Calculated properties

U₂V₂C₃(100) (C2/m) was studied in r²SCAN, where its vacuum work function equals 3.68 eV.
Within r²SCAN, ZrTiOs₂ (Fm3̄m) is found to have a computed VBM–CBM gap of 0.00 eV.
CaAg₄Au (F4̄3m) was studied in r²SCAN, where its cell volume per atom equals 19.7 Å3/atom.
Within HSE06, Ga2Si2As2TeSe (P3m1) is found to have a computed VBM–CBM gap of 0.98 eV.
In the lab, Li2O2 (hexagonal, P63/mmc) shows a density of 2.31 g/cm³ (298 K). Li₂O₂ (P6̄m2) was studied in r²SCAN, where its volumetric mass density equals 2.33 g cm⁻³, its energy relative to competing phases equals 31 meV atom⁻¹ and its cohesive energy equals 3.69 eV per atom.
DyCuAu (I4mm) was studied in PBEsol, where its room-temperature resistivity equals 13.8 μΩ·cm.
BaAl₂O₄ (P3̄1m) was studied in r2SCANh (remark: without LO-TO splitting), where its ω_max(Γ) equals 959 cm⁻¹.
Within HSE06, Ca₂PtH₂ (P3̄m1) is found to have a computed direct band gap of 0.89 eV and a volumetric mass density of 5.12 g cm⁻³.
Within r2SCAN+rVV10, BaPbV2O7 (Cc) is found to have a formation energy per atom of -2.64 eV per atom.
Cu₂B₂SeS₃ (C2) was studied in r²SCAN, where its volumetric mass density equals 4.57 g cm⁻³, its energy relative to competing phases equals 21 meV atom⁻¹ and its cohesive energy equals 4.31 eV per atom.
Within r²SCAN, Sc₈O (P3̄m1) (remark: the magnetic order is undecided) is found to have a net magnetization of 0.62 Bohr magnetons per atom.
Within r²SCAN, NiAs-type VTe(101̄0) is found to have a surface energy of 0.83 J m-2.
MgAl₄Ti₅N₁₀ (P3m1) (spin-orbit: if heavy) was studied in linear response in r2SCAN, where its electron-phonon coupling constant λ equals 1.00.
CuRu3O12 (R3c) was studied in r2SCAN+U, where its cell volume per atom equals 18.6 Å3/atom.
CdI2-type HfS₂ (bands: hse06, direction: fastest, kelvin: 300, field: 100, length: 50) was studied in ensemble Monte Carlo (on r2SCAN's valleys corrected by HSE06), where its electron drift velocity v_d at E = 100 kV/cm equals 0.44 10⁷ cm/s, its average electron energy at 100 kV/cm equals 0.047 eV, its electron v_avg from x = 0 to 50 nm under an applied field of 100 kV/cm equals 0.43 10⁷ cm/s and its μ_e along the field (Monte Carlo) equals 53 cm²/Vs.
Within Meep, on r2SCAN+U with the gap of HSE06, Cu2MgTi2Ta2O12 (Pnnn) is found to have a 193 nm extinction ratio as a wire-grid polarizer of 42.0 dB and a 193 nm transmittance as a wire-grid polarizer of 28 %.
YTe (Cmcm) was studied in r²SCAN, where its net magnetization equals 0.00 Bohr magnetons per atom.
Within r²SCAN, kesterite Cu₂ZnSiS₄(102) (I4̄) (remark: may be polar) is found to have a surface energy of 0.67 J m-2.
Cd2ZnS3 (Imm2) was studied in r2SCAN, without spin-orbit coupling, over all directions, where its effective mass of electrons equals 0.18 m0.
Within r2SCAN+rVV10, SnNb2O4 (R3m) is found to have a net magnetization of 0.00 Bohr magnetons per atom.
Ti₅Sn₃(101̄1) (P6₃/mcm) was studied in r²SCAN, where its vacuum work function equals 4.00 eV.
Within Eliashberg theory (on r2SCAN's linear response, with PBEsol's spin-orbit correction), NbWTc₂ (Fm3̄m) (spin-orbit: if heavy) is found to have an isotropic Eliashberg T_c of 7.5 K, an anisotropic Eliashberg T_c (r2SCAN, with any spin-orbit correction) of 8.0 K, an electron-phonon coupling constant λ of 0.78, a r2SCAN logarithmically averaged phonon energy ħω_log, with the spin-orbit coupling correction if any of 19.0 meV, a Sommerfeld constant from r2SCAN with any spin-orbit coupling correction included of 11.15 mJ/(mol K²) and a r2SCAN London penetration depth λ_L in the clean limit, including any SOC correction of 44 nm.
Within r2SCAN+rVV10, the (11-20) surface of ZnIn2Ga2As4Te (R3m) is found to have an IP of 5.14 eV.
Within Boltzmann equation in PET-MAD, on a structure that the potential relaxed and DFT didn't, CaGa₂GeN₄ (Pmn2₁) (temperature: 300) is found to have an isotropic average of the lattice thermal conductivity κ_l at 300 K from MLP-based BTE calculations of 25.73 W/m·K, a largest principal value of the lattice thermal conductivity tensor at 300 K (machine learning interatomic potential, phonon BTE) of 30.97 W/m·K, a lowest principal lattice thermal conductivity (LTC) at 300 K from a phonon BTE calculation with a machine learning potential (MLP) of 19.99 W/m·K, a κ_L anisotropy (max/min) at 300 K from the phonon BTE with an ML potential of 1.55, a MLIP-BTE average κ_lat at 300 K with no isotope scattering of 26.61 W/m·K and a mean ratio of phonon linewidth to phonon frequency at 300 K from the Boltzmann equation with MLIP force constants of 0.72 %.